Simulation summary

| crystal | space group | case | theory | remark | result |
|---|---|---|---|---|---|
| rhombohedral Ti₆CSb | R3̄, rhombohedral | - | LDA | - | N(E) within ~0.4 eV of EF 0.876 states/eV per atom |
| IrZnGa4 | I4/mcm | neutral Ga-on-Ir antisite, 24-atom cell | HSE06 | - | N(E) within ~0.4 eV of EF 0.326 states/eV per atom |
| tetragonal Cu₅AlP | P4/mmm, tetragonal | As-on-P substitution, 1 in 4 | r²SCAN-L | - | N(E) within ~0.4 eV of EF 0.309 states/eV per atom |
| Cu2SiTe4 | P-42m | Ag substituting for Cu, 1 in 8 | HSE12 | - | N(E) within ~0.4 eV of EF 0.523 states/eV per atom |
| monoclinic MoAl₄ | Cm, monoclinic | - | optPBE-vdW | - | N(E) within ~0.4 eV of EF 0.358 states/eV per atom |
| orthorhombic Fe₄NiAl₃ | Cmmm, orthorhombic | - | HISS | - | N(E) within ~0.4 eV of EF 0.271 states/eV per atom; spin polarization ratio near the Fermi energy -21.71 %; maximum local spin moment 2.821 μB |
| cubic YIn₁₅P₁₆ | Im3̄m, cubic | - | AM05 | - | N(E) within ~0.4 eV of EF 0.489 states/eV per atom |
| C15 NbCr₂ | - | - | N12 | - | N(E) within ~0.4 eV of EF 1.157 states/eV per atom |
| tetragonal Zn₂AlTe₄ | P4̄2m, tetragonal | Cd-on-Al substitution, 1 in 4 | LDA | - | N(E) within ~0.4 eV of EF 0.600 states/eV per atom |
| NaZr2TiF11 | C2/m | - | PBEsol | - | N(E) within ~0.4 eV of EF 0.312 states/eV per atom; spin polarization ratio near the Fermi energy 85.07 %; maximum local spin moment 1.228 μB |
| Mn2Co3NiAu2N | Fmm2 | - | HSE06 | - | N(E) within ~0.4 eV of EF 0.337 states/eV per atom; spin polarization ratio near the Fermi energy -28.75 %; maximum local spin moment 3.533 μB |
| tetragonal W₂Si | I4/mcm, tetragonal | neutral Si vacancy, 24-atom cell | HSE06 | - | N(E) within ~0.4 eV of EF 0.440 states/eV per atom |
| RuRhCoAl | P3m1 | neutral N interstitial, 36-atom cell | PBEsol | - | N(E) within ~0.4 eV of EF 0.933 states/eV per atom; spin polarization ratio near the Fermi energy -18.72 %; total magnetization of the cell 18.42 μB; maximum local spin moment 1.799 μB |
| trigonal TaWS₂Te₂ | P3m1, trigonal | Sb-on-Te substitution (site 2 of 4), 1 in 12 | LDA | doubtful: the average over energy may be far from the value at the Fermi level itself, and can even change the other way | N(E) within ~0.4 eV of EF 0.499 states/eV per atom |
| orthorhombic Rh₂AgZn₃ | Cmmm, orthorhombic | neutral Ag on the Zn site (14-fold site), 24-atom cell | WC | - | N(E) within ~0.4 eV of EF 0.261 states/eV per atom |
| tetragonal HgPbTe₂ | P4/mmm, tetragonal | - | r²SCAN | doubtful | N(E) within ~0.4 eV of EF 0.452 states/eV per atom |
| monoclinic Ti₇CN₆ | C2/m, monoclinic | - | SG4 | - | N(E) within ~0.4 eV of EF 0.398 states/eV per atom |
| LaMn3Ge2 | P63/mmc | - | r²SCAN | - | N(E) within ~0.4 eV of EF 0.835 states/eV per atom; spin polarization ratio near the Fermi energy -46.24 %; maximum local spin moment 3.845 μB |
| Nb | - | substitutional As dopant, 12.5% As | MS2 | - | N(E) within ~0.4 eV of EF 0.665 states/eV per atom |
| cubic TiIrAl₃ | Pm3̄m, cubic | neutral Ir on the Ti site, 30-atom cell | v2-sregTM | - | N(E) within ~0.4 eV of EF 0.637 states/eV per atom; spin polarization ratio near the Fermi energy 8.78 %; total magnetization of the cell 2.657 μB; maximum local spin moment 0.583 μB |
| Ni4Cu3 | I4/mmm | - | PBEsol | - | N(E) within ~0.4 eV of EF 1.157 states/eV per atom; spin polarization ratio near the Fermi energy -40.91 %; maximum local spin moment 0.446 μB |
| EuCoO₃ perovskite | - | - | HLE17 | - | N(E) within ~0.4 eV of EF 0.808 states/eV per atom; spin polarization ratio near the Fermi energy 74.83 %; maximum local spin moment 6.218 μB |
| trigonal VZrS₂Se₂ | P3̄m1, trigonal | As-on-Se substitution, 25% As | vdW-DF-cx | - | N(E) within ~0.4 eV of EF 0.469 states/eV per atom; spin polarization ratio near the Fermi energy 30.70 %; total magnetization of the cell 1.058 μB; maximum local spin moment 1.209 μB |
| SrCo4O8 | R-3m | - | PBEsol | - | N(E) within ~0.4 eV of EF 0.748 states/eV per atom; spin polarization ratio near the Fermi energy -47.55 %; maximum local spin moment 0.410 μB |